Calculated properties

amorphous HfO2 with 6.7 OH per 100 Å² of surface, reaction O-H* + ZrCl4 → O-ZrCl3* + HCl at a full inhibitor layer of (dimethylamino)trimethylsilane (bound by SiMe3(NMe2) + H* → SiC3H9* + C2H7N; 2.5 per nm²), less one molecule per cell,, 1.19 nm² supercell by rev-vdW-DF2//r2SCAN+rVV10 (remark: not checked against measurements; one patch of a glass that a learned potential made) -> E_TS − E(separated reactants) -1.07 eV, transition-state energy relative to the adsorbed state 0.73 eV, change in transition-state energy on inhibition, inhibited minus uninhibited, most favourable site on each surface 0.24 eV, reaction energy to the adsorbed products, relative to the separated reactants -1.39 eV, E(separated products) − E(separated reactants) -1.13 eV